Calculated properties

1. one N atom replacing one O atom in a-InGaZnO₄, charge state 0, bond lengths N–Ga 1.90 and 1.93 Å, N–In 2.27 Å: DFT (r2SCAN) (remark: a learned potential made the glass) Bader charge q_Bader of that N -1.13 e
2. N on O's site in amorphous In-Zn oxide (In:Zn = 5:1), charge 0, with N bonded to Zn at 1.87 Å, Zn at 1.98 Å, In at 2.09 Å: DFT (r2SCAN) (remark: a learned potential made the glass) Bader charge q_Bader of that N -1.11 e